Calculated properties

Crystal  Space group  Theory  Remark  Volume [Å^3/atom]
Al4Co3Pt  Im-3m  DFT-HSE06  doubtful  12.8
Al3Ga3N5Sb  Pmm2  DFT-PBEsol  -  13.8